orthorhombic SnTi2ZrO8 (Imm2) / SevenNet-0 (machine-learned potential) (remark: without LO-TO splitting) / highest phonon wavenumber at q = 0 (without LO–TO splitting): 732 cm⁻¹
Pb2FeNbO6 (P4/mmm) / DFT (PBEsol) / net spin moment: 0.3 μB per atom